First-principles data

| formula | space group | system | theory | remark | work function [eV] |
|---|---|---|---|---|---|
| RuSi | Pm-3m | free-standing 0.21 nm thick (110) film, 1 atomic layer | RPBE on rescaled r2SCAN geometries | this method missed its lab check on elements' work functions | 4.77 |
| tetragonal Mo₂N | I4₁/amd | suspended (101)-oriented film, 0.37 nm in thickness,, 6 atomic layers, both faces Mo-terminated and cut 0.94 Å above the next Mo/N layer | PBEsol on rescaled r2SCAN geometries | this method missed its lab check on elements' work functions | 3.91 |